According to LAK + Boltzmann transport with a constant mean free path, tetragonal TaBe12 (I4/mmm) (DFT-r2SCAN optimised crystal structure) (remark: the same calculation in r2SCAN missed its lab check) has an ordinary Hall coefficient R_0 at 295 K in a weak field parallel to a (negative for electron-like carriers) of 2.75 ×10⁻¹⁰ m³/C, a weak-field ordinary Hall constant at 295 K for a c-axis field (positive if hole-like) of 2.78 ×10⁻¹⁰ m³/C and a direction-averaged ordinary low-field Hall coefficient R_H at 295 K (negative for electrons) of 2.76 ×10⁻¹⁰ m³/C.
At the B2GP-PLYP-D3(BJ)//ωB97X-D3(BJ) level, the dissociation of an isolated GeCl2(NH2) molecule into GeCl(NH2) and Cl⁻ upon capture of a free electron (remark: not checked against measurements) shows a 0 K thermochemical threshold energy of -1.61 eV.
At the HSE06 on r2SCAN geometries level, an O atom (bonded to 2 In and 1 Ga; 3.20 Å from the defect) at interstitial H (charge -1; as H on metal; nearest metals In at 1.9 Å, In at 2.0 Å, Ga at 2.8 Å, In at 3.0 Å and In at 3.1 Å) in amorphous In-Ga-Zn oxide (In:Ga:Zn = 4:1:1) (remark: such values missed their lab check; a learned potential made the glass; usually not the lowest form at this charge) shows an oxygen-17 quadrupolar coupling C_Q of 5.45 MHz.
According to PBEsol (partly with r2SCAN force constants) + T-matrix and Boltzmann transport, Cr on Al's site in wurtzite AlN (P63mc) (charge +1, 2 unpaired electrons, no free-carrier scattering, 1e20 defects/cm³, averaged over directions) (remark: the same calculation in r2SCAN missed its lab check on dopants that give free carriers; the defect's scattering is probably a little low; leaves out scattering by the defect's spin or reorientation) has a reduction in lattice thermal conductivity at 300 K of 40 % and a defect-induced thermal resistivity at 300 K of 2.1 m K/kW.
At the rev-vdW-DF2 level, CH2NH adsorbed on Si-terminated hexagonal MoSi2(10-11) (remark: this method missed its lab check) shows an energy of adsorption (negative = exothermic) of -2.13 eV and a ΔE_f (vs. CH4(g), NH3(g), H2(g)) of 0.27 eV.
At the HSE06 on r2SCAN geometries level, an O atom (bonded to 3 In and 1 Zn; 3.96 Å from the defect) at interstitial H (charge +1; as a hydroxyl; nearest metals In at 2.6 Å, Zn at 2.6 Å, Ga at 2.7 Å, In at 2.8 Å and Zn at 2.8 Å) in InGaZnO4 (amorphous, low density, 5.24 g/cm³) (remark: such values missed their lab check; a learned potential made the glass) shows an oxygen-17 quadrupolar coupling C_Q of 2.35 MHz.
At the DD-RSH-CAM level, a Li atom occupying a Si lattice site in beta-Si3N4 (P63/m) (remark: the carriers may be the host's own; a charge may not be stable) shows a most positive stable charge state of 3 e.
At the PBE0-D3(BJ) level, the gas-phase reaction Cu(hfac)2(py) → Cu(hfac)2 + pyridine (hfac: hexafluoroacetylacetonato, py: pyridine) shows a R(Cu-N_LG) in the reactant, LG = leaving group of 2.011 Å, a total Wiberg-Mayer bond order to the leaving ligand of 0.29, a relaxed force constant of the bond that breaks of 110 N/m, an atoms-in-molecules (AIM) charge on the leaving ligand in the reactant of 0.18 e and a ΔE_elec for dissociation into unrelaxed fragments of 158 kJ mol⁻¹.